Formula, Symmetry, Case, Method, Result, experiment
Sr2CaONF, Imm2, -, r²SCAN, density ρ 4.32 g/cc; energy relative to competing phases 50 meV atom⁻¹; cohesive energy 4.77 eV/atom, -
GaThSe3, R-3, -, r²SCAN+D4, density ρ 6.01 g/cc; energy relative to competing phases 198 meV atom⁻¹, -
copper(I) perrhenate (CuReO4), Pnma, -, r²SCAN+U+rVV10, density ρ 6.35 g/cc; energy relative to competing phases 26 meV atom⁻¹, CuReO4 (phase not stated): density = 5.7 g/cm³
actinium nitride (AcN), Fm-3m, -, r²SCAN+rVV10, density ρ 9.54 g/cc; energy relative to competing phases -165 meV atom⁻¹; cohesive energy 5.67 eV/atom, -
LiVMo2S6, P63/mcm, -, r²SCAN, density ρ 4.15 g/cc; energy relative to competing phases 10 meV atom⁻¹; cohesive energy 4.65 eV/atom, -
Ge3F8, P21/c, -, r²SCAN+rVV10, density ρ 4.29 g/cc; energy relative to competing phases -25 meV atom⁻¹; cohesive energy 4.18 eV/atom, -
Sr11Mg24Sb24, R-3, -, r²SCAN, density ρ 4.08 g/cc; energy relative to competing phases 31 meV atom⁻¹; cohesive energy 2.94 eV/atom; DOS at E_F 0.23 per eV per atom, -
TaW17MoS35, Cm, -, r²SCAN+rVV10, density ρ 7.73 g/cc; energy relative to competing phases 76 meV atom⁻¹; cohesive energy 5.74 eV/atom, -
TbP5O14, P21/c, -, r²SCAN, density ρ 3.58 g/cc; energy relative to competing phases -25 meV atom⁻¹, -
Na2Sr4(O2)5, C2/m, -, r²SCAN, density ρ 4.21 g/cc; energy relative to competing phases 16 meV atom⁻¹; cohesive energy 4.21 eV/atom, -
Cs2Li2CoO4, P-1, -, r²SCAN+U, density ρ 4.49 g/cc; energy relative to competing phases 3 meV atom⁻¹, -
NaSnSi3P4, C2/m, -, r²SCAN+rVV10, density ρ 2.89 g/cc; energy relative to competing phases 17 meV atom⁻¹; cohesive energy 3.96 eV/atom, -
Rb2CdZnH2Te2, Pna21, -, r²SCAN+rVV10, density ρ 4.51 g/cc; energy relative to competing phases 33 meV atom⁻¹; cohesive energy 2.41 eV/atom, -
Li2Mg3W5N10, R3m, -, r²SCAN, density ρ 9.82 g/cc; energy relative to competing phases 18 meV atom⁻¹; cohesive energy 5.75 eV/atom; DOS at E_F 0.16 per eV per atom, -
GdCr7N16, P-6m2, -, r²SCANh, density ρ 5.53 g/cc, -
Co2Ni3Zn2Ga2Ge2, Immm, -, r²SCAN, density ρ 8.44 g/cc; energy relative to competing phases 94 meV atom⁻¹; cohesive energy 3.78 eV/atom; DOS at E_F 0.27 per eV per atom, -
CdI2-type germanium ditelluride, -, -, r²SCAN+D4, density ρ 6.35 g/cc; energy relative to competing phases 135 meV atom⁻¹; DOS at E_F 0.61 per eV per atom, -
Na2Th8(CN2)5N8, I4/mmm, -, r²SCAN, density ρ 6.80 g/cc; energy relative to competing phases 146 meV atom⁻¹; cohesive energy 6.45 eV/atom, -
Sr2Pd6Si, P-3m1, -, r²SCAN, density ρ 8.32 g/cc; cohesive energy 4.28 eV/atom; DOS at E_F 0.265 per eV per atom, -
CsBiO(SO4), P-1, -, r²SCAN, density ρ 5.22 g/cc; energy relative to competing phases 63 meV atom⁻¹; cohesive energy 4.15 eV/atom, -
Sc4O4N, R-3m, -, r²SCAN, density ρ 4.24 g/cc; energy relative to competing phases 103 meV atom⁻¹; cohesive energy 6.86 eV/atom; DOS at E_F 0.14 per eV per atom, -
Zr2Ta3Hg2C4, P-3m1, -, r²SCAN, density ρ 12.35 g/cc; cohesive energy 6.71 eV/atom; DOS at E_F 0.255 per eV per atom, -
Sn2GeO6, P321, -, r²SCAN+rVV10, density ρ 6.85 g/cc; energy relative to competing phases 9 meV atom⁻¹; cohesive energy 5.01 eV/atom, -
Nb4MoGe5Sb5, P4/n, -, r²SCAN, density ρ 8.42 g/cc; energy relative to competing phases 23 meV atom⁻¹; cohesive energy 4.53 eV/atom; DOS at E_F 0.27 per eV per atom, -
RbKCuVTe4, P2/c, -, r²SCAN+rVV10, density ρ 4.63 g/cc; energy relative to competing phases 22 meV atom⁻¹; cohesive energy 3.29 eV/atom, -
γ′-V2O5, Pnma, -, r²SCAN+U, density ρ 3.13 g/cc; energy relative to competing phases 19 meV atom⁻¹, V2O5 (Pmmn): density = 3.357 g/cm³
CoGa2Al2, P4mm, -, r²SCAN, density ρ 4.96 g/cc; energy relative to competing phases 216 meV atom⁻¹; cohesive energy 3.56 eV/atom; DOS at E_F 0.49 per eV per atom, -
SrMgGe, P4/nmm, -, r²SCAN, density ρ 3.91 g/cc; energy relative to competing phases -88 meV atom⁻¹; cohesive energy 3.10 eV/atom; DOS at E_F 0.02 per eV per atom, -
c-indium oxide, -, no spin, r²SCAN, density ρ 7.04 g/cc; cohesive energy 4.51 eV/atom, "In2O3 (Ia-3): cohesive energy = 4.46 eV per atom (heats of formation); In2O3 (cubic, Ia-3): density = 7.18 g/cm³ (298 K)"
PtRuP8F24, P-42m, -, HSE06+D3, density ρ 2.91 g/cc, -
antiperovskite Fe3InN, Pm-3m, -, r²SCAN, density ρ 8.39 g/cc; DOS at E_F 0.74 per eV per atom, -
TlHf3Te2, P4/mmm, -, r²SCAN+rVV10, density ρ 10.99 g/cc; energy relative to competing phases 59 meV atom⁻¹; cohesive energy 5.10 eV/atom; DOS at E_F 0.74 per eV per atom, -